Calculated properties

Q: What does HISS give for the (0 1 0) face of MgCdS2 [Pmc21, #26] (film thickness 14.1 Å)?
A: The electron affinity χ is 3.60 eV.

Task: estimate the r2SCAN+SOC result for the (1 0 0) face of Y2Sc2AlN5 [C2/m, #12] (film thickness 14.1 Å).
Answer: electron affinity χ 2.75 eV

Task: estimate the TPSS result for a (10-10) slab of GaF3 (~7 Å thick, outermost F replaced by Br).
Answer: electron affinity χ 4.16 eV

Task: estimate the sX-LDA result for the (11-20) surface of Be2Zn3Se5 [R3m] (5.8 Å film).
Answer: electron affinity χ 3.92 eV

Task: estimate the DFT-HSE06 result for the (110) surface of RbSnCl2I [P-1] (4.6 Å film).
Answer: electron affinity χ 2.02 eV

Task: estimate the DFT-PBEsol result for the (1 0 0) face of MgAl2GeN4 [I-42m, #121] (film thickness 9.0 Å).
Answer: electron affinity χ 5.98 eV

Task: estimate the PBEsol+D3(BJ) result for a sheet of C3NH5Br.
Answer: electron affinity χ 2.93 eV

Task: estimate the HISS result for the (11-20) face of ScCuSe2 [P3m1, #156] (film thickness 3.9 Å).
Answer: electron affinity χ 3.46 eV

Q: What does MS2 give for the (0 1 0) face of LiSnBr3 [P21/m, #11] (film thickness 6.5 Å)?
A: The electron affinity χ is 3.65 eV.

Task: estimate the HISS result for the (0 1 0) face of ScIn3S6 [P21/m, #11] (film thickness 3.8 Å).
Answer: electron affinity χ 4.49 eV

Task: estimate the DFT-r2SCAN result for a neutral S vacancy (site 2 of 2) in a sheet of ZrS2Br2 (30-atom cell) (remark: doubtful).
Answer: electron affinity χ 4.53 eV

Q: What does HSE03 give for the (10-10) face of MgHfN2 [R-3m, #166] (film thickness 5.5 Å)?
A: The electron affinity χ is 4.05 eV.

Task: estimate the HSE06+D3 result for a 2D sheet of CoAsO4 [C2/m, #12] (4-layer).
Answer: electron affinity χ 5.22 eV

Q: What does DFT-r2SCAN give for a (100) film of K2CaBr4 (about 12 Å thick (on the ordered crystal's own axes), with Cl for the outermost Br)?
A: The electron affinity χ is 1.20 eV.

Task: estimate the DFT (LDA) result for the (1 0 0) face of RbMgAgTe2 [I-4m2, #119] (film thickness 11.2 Å).
Answer: electron affinity χ 3.44 eV

Q: What does DFT-PBEsol give for the (11-20) surface of Cs2SiH6 [P-3m1] (8.6 Å film)?
A: The electron affinity χ is 2.08 eV.

Task: estimate the r2SCAN+D3(BJ) result for the (010) surface of BaPdO3 [C2/m] (8.4 Å film).
Answer: electron affinity χ 4.04 eV

Q: What does DFT-r2SCAN give for the (0 0 1) face of Sc2MoO6 [P42/mnm, #136] (film thickness 18.5 Å)?
A: The electron affinity χ is 2.54 eV.

Task: estimate the DFT-PBEsol result for the (100) surface of Mg2HgZnSe4 [I-42m] (11.9 Å film).
Answer: electron affinity χ 4.27 eV

Task: estimate the DFT-r2SCAN result for a (100) slab of Rb2MgHF3 (~10 Å thick ({100} of the parent tetragonal lattice), outermost Rb replaced by K).
Answer: electron affinity χ 0.40 eV

Q: What does HISS+SOC give for the (1 1 0) face of KTlSe3 [Cmc21, #36] (film thickness 18.0 Å)?
A: The electron affinity χ is 3.73 eV.

Task: estimate the DFT-HSE06 result for the (11-20) face of Ca4N2ClI [R-3m, #166] (film thickness 7.4 Å).
Answer: electron affinity χ 1.71 eV

Task: estimate the r2SCAN+D3(BJ) result for the (1 0 0) face of In2Ga2BAs5 [I-4m2, #119] (film thickness 4.0 Å).
Answer: electron affinity χ 4.07 eV

Task: estimate the HISS result for the (11-20) face of InGa3AsSb3 [R3m, #160] (film thickness 10.8 Å) (remark: doubtful: this k-mesh is coarse for a metal).
Answer: electron affinity χ 3.90 eV

Task: estimate the TASK result for the (11-20) face of Hf3N4 [R-3m, #166] (film thickness 8.5 Å).
Answer: electron affinity χ 0.81 eV

Task: estimate the HISS result for the (11-20) face of MgAgCl3 [R-3, #148] (film thickness 6.5 Å).
Answer: electron affinity χ 3.20 eV

Q: What does r2SCAN+D4+SOC give for a 2D sheet of InTe [R-3m, #166] (3-layer)?
A: The electron affinity χ is 4.04 eV.

Q: What does HSE12s give for the (1 0 0) face of Ti2VO6 [Pnnm, #58] (film thickness 7.0 Å) (remark: doubtful: this k-mesh is coarse for a metal)?
A: The electron affinity χ is 4.77 eV.

Task: estimate the DFT-r2SCAN result for the (1 0 0) face of CuHg2BS4 [I-4, #82] (film thickness 13.6 Å).
Answer: electron affinity χ 5.20 eV

Task: estimate the DFT-r2SCAN result for the (11-20) face of SrZnSi [P63/mmc, #194] (film thickness 8.5 Å).
Answer: electron affinity χ 3.01 eV

Task: estimate the MS1 result for the (100) surface of NaAg2Cl3 [I4/mmm] (7.8 Å film).
Answer: electron affinity χ 3.38 eV

Q: What does MS0 give for the (11-20) face of NaICl2 [P63/mmc, #194] (film thickness 10.9 Å)?
A: The electron affinity χ is 4.01 eV.